Computed values

NbVCu4 [C2/m] by PET-OMat-S (machine-learned potential) -> energy relative to the composition-weighted average of NbCu₂ and VCu₂ in their Immm forms 1.355 meV atom⁻¹